DFT results

- Au4Sb2Te3 (C2/m): r²SCAN+rVV10 volume 24.1 Å³ per atom
- MgCo3O6 (C2): r²SCAN+U volume 9.8 Å³ per atom